Calculated properties

1. Cl/Si₀.₅Ge₀.₅(100)-(2×1) (two Cl per dimer, one on each atom), reaction AsH3 → AsH2* + H*, 1.22 nm² surface unit cell: rev-vdW-DF2//r2SCAN+rVV10 (remark: not checked against measurements; one random arrangement of the alloy) reaction energy with the products still adsorbed, referenced to the separated reactants 0.28 eV
2. polar orthorhombic (Pca21) Hf₀.₅Zr₀.₅O₂ with Ca on 3.12% of the cation sites and compensating vacancies on 1.56% of the O sites, no applied stress, one SQS realization with cell contents Zr₁₆Hf₁₅CaO₆₃: r2SCAN+rVV10 effective coordination number of Ca 6.0, mean bond length at Ca sites 2.298 Å, effective coordination number of Hf 6.7, mean bond length at Hf sites 2.129 Å, effective coordination number of Zr 6.6, mean bond length at Zr sites 2.143 Å
3. amorphous In-Zn oxide (In:Zn = 1:1), In atom (neighbours O at 2.02, 2.12, 2.13, 2.17 and 2.23 Å; nearest metal In at 3.22 Å; 2.8 Å from the defect) at interstitial H (charge +1; as a hydroxyl; nearest metals In at 2.6 Å, In at 2.6 Å, In at 2.7 Å, In at 2.8 Å and In at 2.8 Å): HSE06 on r2SCAN geometries (remark: such values missed their lab check, which had only other elements; a learned potential made the glass; includes a lasting rearrangement of the glass) ¹¹⁵In nuclear quadrupole coupling constant (C_Q) -210 MHz, EFG asymmetry parameter η 0.21
4. reaction Al(CH3CH(CH2)CH3)2(N(CH3)2)* → Al(CH3CH(CH2)CH3)2* + N(CH3)2* on Al-terminated γ-TiAl(110): optB88-vdW//rev-vdW-DF2 (remark: the same calculation in rev-vdW-DF2 missed its lab check) forward activation barrier from the adsorbed reactant 0.68 eV, ETS relative to the gas-phase reactant -1.28 eV